Calculated properties

monoclinic Cr$_2$PO$_4$I (P2$_1$/c, no. 14) / r2SCAN+U / bulk modulus K 88 GPa
cubic V$_3$Ti$_3$N (Fd$\bar{3}$m, no. 227) / r2SCAN / N_3d(E$_F$) of Ti in states/(eV·Ti atom) 0.92 / N_3d(E$_F$) of V in states/(eV·V atom) 1.22 / N_2p(E$_F$) of N in states/(eV·N atom) 0.076